Simulation summary

Crystal	Method	τ_rad [ns]
NV⁻ in 3C-SiC with cap Ge+Ge and back C at (−2, −2, −0.5)% strain	ΔSCF r2SCAN with transition dipole from the orbitals	42.8